We ran GGA-PBEsol on VCr3SeS5 (P1) (remark: not the ground state) and found that its polycrystalline longitudinal sound velocity is 5.732 km s⁻¹, its polycrystalline transverse sound velocity is 3.477 km s⁻¹ and its Debye temperature from elastic wave velocities is 448.4 K.

We ran rVV10 on HgGaCl4 (P-1) and found that its min. optical phonon freq. at Γ (imag. as negative) is 26.37 cm^-1.

When Ag2GeMoN4 (I-4) is calculated with r²SCAN+rVV10, the mean atomic volume is 14 Å³/atom.

We ran MACE-MPA-0+D3(BJ) (machine-learned potential) on Cu2Bi2O2SSe (P4mm) (-2.4% [001] uniaxial strain) and found that its E_strain is 2.089 meV/atom and its stress along the uniaxial loading direction (positive for tension) is -1.661 GPa.

When ordered Hf0.5Ti0.5Li (P4mm) is calculated with r²SCAN, the intrinsic resistivity at 300 K is 38 μΩ-cm.

We ran r²SCAN+rVV10 on Ru2PdAl2 (Fmm2) and found that its electronic density of states near the Fermi level (within about 0.4 eV) is 0.892 states/eV per atom.

When Mg2Cd3S4Se (Imm2) (on the lattice of Mg2Zn3S4Se) is calculated with r²SCAN (remark: without LO-TO splitting), the highest phonon wavenumber at q = 0 (without LO–TO splitting) is 446 cm^-1.

We ran HSE on BaPBiO6 (P312) and found that its calculated energy band gap is 3.2 eV.

We ran HSE on double perovskite LiLa2NbO6 (+1% biaxial strain parallel to (001)) and found that its calculated energy band gap is 5.0 eV.

When Ba5SrS2Se4 (C2/m) is calculated with HSE (remark: doubtful), the electron band mass is 0.41 m_0.

We ran MS-PBEl on TaWSe2Te2 (P3m1) (remark: doubtful: it includes the strain energy of another functional's geometry) and found that its formation energy from the elements is -0.4 eV/atom.

When AgCd2AlTe4 (I-42m) (at 3 GPa) is calculated with r²SCAN (remark: without LO-TO splitting), the highest phonon wavenumber at q = 0 (without LO–TO splitting) is 323 cm^-1.

When SrMgNBr (R-3m) is calculated with r²SCAN+D3(BJ), the hole effective mass (harmonic mean over directions) is 0.989 m_0.

We ran optB88-vdW on Cr2Fe (Cmcm) and found that its net spin moment is 0.5 μ_B/atom.

We ran HSE on Ag2ZnSiO4 (Pc) (+1.5% biaxial strain parallel to (001)) and found that its calculated energy band gap is 2.2 eV.

When Ta2NbN3 (P-62c) is calculated with GGA-PBEsol, the mean atomic volume is 11 Å³/atom.

When rocksalt TaC (Fm-3m) (+3% [110] uniaxial strain) is calculated with HSEsol, the calculated energy band gap is 0.0 eV.

We ran optPBE-vdW on GaAl2BP4 (P3m1) (+0.5% biaxial strain parallel to (0001)) and found that its mean atomic volume is 19 Å³/atom.

When CsRbMg3SiAs4 (P2) (+3% shear deformation between [010] and [100]) is calculated with HSE, the calculated energy band gap is 1.7 eV.

We ran PET-OMat-S+D3(BJ) (machine-learned potential) on MgAl2Se4 (I422) (remark: without LO-TO splitting) and found that its highest phonon wavenumber at q = 0 (without LO–TO splitting) is 416 cm^-1.

When Ge3N2 (R-3m) is calculated with GGA-PBEsol, the min. optical phonon freq. at Γ (imag. as negative) is -152.6 cm^-1.

We ran HSE on ordered CuGe2Sb0.5As2.5 (Cm) and found that its electronic density of states near the Fermi level (within about 0.4 eV) is 0.106 states/eV per atom and its ΔE_mix vs. Imm2 CuGe2As3 and Imm2 CuGe2Sb3 is 22.48 meV/atom.

We ran LDA on CaMgSn2O6 (Imm2) and found that its calculated energy band gap is 1.9 eV.

When ordered Mg0.75Zn0.25Au (P4/mmm) is calculated with LDA, the electronic density of states near the Fermi level (within about 0.2 eV) is 0.278 states/eV per atom.